Simulation summary

We ran r2SCAN on Mg2Sn3O8 in R-3m and found that its ΔE_f is -2.12 eV atom⁻¹.
We ran r2SCAN on Al1 Cu1 Pt2 in P4/mmm and found that its ΔE_f is -0.72 eV atom⁻¹.
When Se3 Zr2 in C2/m is calculated with r2SCAN, the ΔE_f is -1.58 eV atom⁻¹.
When Mo1 N32 Si15 Zn16 in P1 is calculated with r2SCANh, the ΔE_f is -0.93 eV atom⁻¹.